{"formula": "CoAl2Si", "sg": "P63/mmc", "xc": "WC", "mean density of states in a window of roughly ±0.2 eV centred on EF [states/eV per atom]": 0.430}
{"formula": "Ag3La2Pt4Zn", "sg": "C222", "xc": "optB86b-vdW", "mean density of states in a window of roughly ±0.2 eV centred on EF [states/eV per atom]": 0.370}
{"formula": "Ta2NbWC2", "sg": "P3m1", "xc": "PBEsol", "mean density of states in a window of roughly ±0.2 eV centred on EF [states/eV per atom]": 0.320, "modulus of rigidity (Hill average) [GPa]": 148.5, "VRH Young's modulus [GPa]": 377.8, "elastic stiffness constant C11 [GPa]": 498.8, "elastic stiffness constant C12 [GPa]": 162.4, "elastic stiffness constant C13 [GPa]": 164.3}
{"formula": "LuRh2PtB", "sg": "P4/mmm", "xc": "OFR2", "mean density of states in a window of roughly ±0.2 eV centred on EF [states/eV per atom]": 0.056}
{"formula": "MoReS3Te", "sg": "P3m1", "case": "pressure: 6 GPa", "xc": "r²SCAN+D3(BJ)-ATM", "mean density of states in a window of roughly ±0.2 eV centred on EF [states/eV per atom]": 0.351}
{"formula": "In4GaAsBi4", "sg": "Imm2", "xc": "HSE06", "mean density of states in a window of roughly ±0.2 eV centred on EF [states/eV per atom]": 0.035}
{"formula": "LaCu2B2C", "sg": "I4/mmm", "xc": "r²SCAN+SOC", "mean density of states in a window of roughly ±0.2 eV centred on EF [states/eV per atom]": 0.342}
{"formula": "CuSn4", "sg": "Ccce", "xc": "HSE06", "mean density of states in a window of roughly ±0.2 eV centred on EF [states/eV per atom]": 0.380}
{"formula": "AuCoIn3", "sg": "P3m1", "case": "pressure: 3 GPa", "xc": "LDA (VWN)", "mean density of states in a window of roughly ±0.2 eV centred on EF [states/eV per atom]": 0.342}
{"formula": "Gd2B", "sg": "R-3m", "xc": "r2SCAN", "mean density of states in a window of roughly ±0.2 eV centred on EF [states/eV per atom]": 0.883, "Fermi-surface average of vF [10⁵ m/s]": 2.408, "spin polarization P close to the Fermi level [%]": -36.17, "largest single-site spin moment (m_max) [μ_B]": 7.032}
{"formula": "Ru6VW", "sg": "P-6m2", "xc": "PBEsol", "mean density of states in a window of roughly ±0.2 eV centred on EF [states/eV per atom]": 1.273, "modulus of rigidity (Hill average) [GPa]": 156.9, "VRH Young's modulus [GPa]": 405.1, "elastic stiffness constant C11 [GPa]": 517.0, "elastic stiffness constant C12 [GPa]": 223.1, "elastic stiffness constant C13 [GPa]": 210.7}
{"formula": "GeNb3C3Sn", "sg": "Pmm2", "case": "+1.5% biaxial strain in the (001) plane, other dimensions held", "xc": "rVV10", "mean density of states in a window of roughly ±0.2 eV centred on EF [states/eV per atom]": 0.505, "total energy per atom referenced to zero strain [meV per atom]": 5.881, "mean in-plane stress (negative in compression) [GPa]": 3.492}
{"formula": "AgNi5", "sg": "Cmmm", "case": "constrained to the Ni5In lattice", "xc": "LDA", "mean density of states in a window of roughly ±0.2 eV centred on EF [states/eV per atom]": 1.850, "spin polarization P close to the Fermi level [%]": -77.90, "largest single-site spin moment (m_max) [μ_B]": 0.559}
{"formula": "AlCuRu2", "sg": "Fm-3m", "xc": "PBEsol", "mean density of states in a window of roughly ±0.2 eV centred on EF [states/eV per atom]": 1.192, "Fermi-surface average of vF [10⁵ m/s]": 3.624, "modulus of rigidity (Hill average) [GPa]": 101.3, "VRH Young's modulus [GPa]": 264.9, "polycrystalline Poisson's ratio ν (Hill average)": 0.308, "aggregate compressional wave velocity VP [km/s]": 6.211}
{"formula": "RhCu2", "sg": "P-3m1", "xc": "vdW-DF-C09", "mean density of states in a window of roughly ±0.2 eV centred on EF [states/eV per atom]": 0.844, "Fermi-surface average of vF [10⁵ m/s]": 3.666, "direction-averaged Drude plasma frequency [eV]": 6.691, "unscreened plasma energy in the basal plane [eV]": 6.899, "Drude plasma energy ħω_p along the c axis [eV]": 6.255, "directionally averaged resistivity–mean free path product [10⁻¹⁶ Ω m²]": 7.128}
{"formula": "HfIr4TiZn2", "sg": "P4/mmm", "xc": "LDA", "mean density of states in a window of roughly ±0.2 eV centred on EF [states/eV per atom]": 0.126}
{"formula": "LaYHgZn", "sg": "F-43m", "xc": "LDA", "mean density of states in a window of roughly ±0.2 eV centred on EF [states/eV per atom]": 1.373, "Fermi-surface average of vF [10⁵ m/s]": 2.241}
{"formula": "C2TaTi", "sg": "Pmmn", "xc": "PBEsol", "mean density of states in a window of roughly ±0.2 eV centred on EF [states/eV per atom]": 0.297, "modulus of rigidity (Hill average) [GPa]": 220.7, "VRH Young's modulus [GPa]": 532.8, "polycrystalline Poisson's ratio ν (Hill average)": 0.207, "aggregate compressional wave velocity VP [km/s]": 7.721, "transverse wave speed cT in a polycrystalline solid [km/s]": 4.692}
{"formula": "Co4Nb3Zn", "sg": "R-3m", "case": "constrained to the Cr3Co4Zn lattice", "xc": "r²SCAN+rVV10", "mean density of states in a window of roughly ±0.2 eV centred on EF [states/eV per atom]": 0.922}
{"formula": "Sr2CuZnO4", "sg": "P4/mmm", "case": "-1% biaxial strain in the (001) plane", "xc": "optB88-vdW", "mean density of states in a window of roughly ±0.2 eV centred on EF [states/eV per atom]": 0.089}
{"formula": "MoO4W", "sg": "Cmmm", "case": "under uniaxial strain of -2.25% in the [001] direction", "xc": "LDA", "mean density of states in a window of roughly ±0.2 eV centred on EF [states/eV per atom]": 0.259}
{"formula": "NPdZr2", "sg": "P63/mmc", "xc": "MS2", "mean density of states in a window of roughly ±0.2 eV centred on EF [states/eV per atom]": 0.762}
{"formula": "AlCaCu2", "sg": "P63/mmc", "case": "constrained to the BaCu2Al lattice", "xc": "r²SCAN+D3(BJ)-ATM", "mean density of states in a window of roughly ±0.2 eV centred on EF [states/eV per atom]": 0.438}
{"formula": "Sc3Pt2", "sg": "P-3m1", "xc": "LDA", "mean density of states in a window of roughly ±0.2 eV centred on EF [states/eV per atom]": 0.558}
{"formula": "AgAu2InSb", "sg": "P3m1", "xc": "rVV10", "mean density of states in a window of roughly ±0.2 eV centred on EF [states/eV per atom]": 0.412}
{"formula": "C2Cr2Sr", "sg": "I4/mmm", "case": "+1% (001) biaxial strain, out-of-plane dimension fixed", "xc": "vdW-DF-cx", "mean density of states in a window of roughly ±0.2 eV centred on EF [states/eV per atom]": 0.898, "largest single-site spin moment (m_max) [μ_B]": 0.001, "total energy per atom referenced to zero strain [meV per atom]": 1.478, "mean in-plane stress (negative in compression) [GPa]": 1.997}
{"formula": "HfV5", "sg": "P-3m1", "case": "constrained to the NbV5 lattice", "xc": "AM05", "mean density of states in a window of roughly ±0.2 eV centred on EF [states/eV per atom]": 1.560}
{"formula": "MgRhY2", "sg": "P4/mmm", "xc": "r2SCAN", "mean density of states in a window of roughly ±0.2 eV centred on EF [states/eV per atom]": 0.758, "direction-averaged Drude plasma frequency [eV]": 4.452, "unscreened plasma energy in the basal plane [eV]": 4.752, "Drude plasma energy ħω_p along the c axis [eV]": 3.780, "directionally averaged resistivity–mean free path product [10⁻¹⁶ Ω m²]": 13.08, "ρλ perpendicular to the c-axis [10⁻¹⁶ Ω m²]": 12.08}
{"formula": "ScPdCdZn", "sg": "F-43m", "case": "on the lattice of ScPdAuZn", "xc": "HSE03+SOC", "mean density of states in a window of roughly ±0.2 eV centred on EF [states/eV per atom]": 0.478, "Fermi-surface average of vF [10⁵ m/s]": 6.297}
{"formula": "Mn2Sb2Sr", "sg": "P-3m1", "xc": "PBEsol+SOC", "remark": "not the ground state", "mean density of states in a window of roughly ±0.2 eV centred on EF [states/eV per atom]": 1.205, "largest single-site spin moment (m_max) [μ_B]": 3.203, "magnitude of the largest atomic orbital magnetic moment [μ_B]": 0.041}
{"formula": "Mn2MoPt", "sg": "P4/mmm", "xc": "PBEsol+SOC", "remark": "doubtful", "mean density of states in a window of roughly ±0.2 eV centred on EF [states/eV per atom]": 0.838, "largest single-site spin moment (m_max) [μ_B]": 1.215, "magnitude of the largest atomic orbital magnetic moment [μ_B]": 0.011}
{"formula": "AuTa", "sg": "P4/nmm", "xc": "MN12-L", "mean density of states in a window of roughly ±0.2 eV centred on EF [states/eV per atom]": 0.736, "Fermi-surface average of vF [10⁵ m/s]": 5.416}